First-principles data

Calculations on (Lu, Nb) co-doped monoclinic Hf$_{0.5}$Zr$_{0.5}$O$_{2}$ (P21/c) with 12.5% Lu and 12.5% Nb on the cation sites (fully relaxed Hf$_{12}$Zr$_{12}$Lu$_{4}$Nb$_{4}$O$_{64}$ supercell, one special quasi-random structure) with r2SCAN+rVV10 (remark: not checked against measurements) yield a shortest edge of the pseudocubic cell of 5.107 Å, a middle edge of the pseudocubic cell of 5.214 Å and a longest edge of the pseudocubic cell of 5.269 Å. With PBEsol ΔSCF on r2SCAN+rVV10 geometries, we obtain for a Hf atom (in C6H20HfLaN3O2; bonded to O and 3 N) of the adsorbed product of the step La-O-H* + Hf(NMe2)4 → La-O-Hf(NMe2)3* + HNMe2 (earlier: LaCp3 binds at O-H and loses Cp as CpH, then H2O replaces the grafted group's Cp with OH, releasing CpH (twice)) on α-cristobalite SiO2(101) with 4.9 single silanols per nm² (coverage 0.61 per nm²) (remark: its lab check passed, but had no case like this; its calibration, in a metal, may not carry over; the product may have lower forms; less sure, as electrons probably drifted into a level that the hole pulls down; less sure for a transition metal in a compound) a core-level Hf 4f7/2 binding energy (from the vacuum level of the adsorbate-free surface, calibrated to one measured line) of 20.31 eV.